HSE06 gives Rb2GeClBr3 [Immm, No. 71] (with the lattice vectors of Cs2GeClBr3) a computed Eg of 1.92 eV. B3LYP predicts that CuRbCs4Sb2 [R-3m, No. 166] (+2% uniaxial deformation along [1-100]) has a computed Eg of 1.53 eV. PBEsol+DMFT gives Al5Co [P-62m, No. 189] a computed Eg of 0.00 eV. r2SCAN+D3(BJ) predicts that hexagonal W2N3 (pressurized to 1.5 GPa) has a computed Eg of 0.00 eV. LDA gives Pt5CuAl4 [P4/mmm] a computed Eg of 0.00 eV. PBEsol+D3 gives BiSbS3 [C2/m, No. 12] (with the lattice vectors of BiSbSe3) a computed Eg of 0.73 eV. PBEsol+DMFT predicts that MnCuSrGe2 [I-4m2, No. 119] (+3% uniaxial deformation along [001]) has a computed Eg of 0.00 eV. PBEsol gives cubic TaPb2ScO6 (pressurized to 3 GPa) a computed Eg of 2.48 eV.